Simulation summary

When TlAlSi2Te5 (P1) is calculated with HSE06, the computed band gap E_g is 1.28 eV.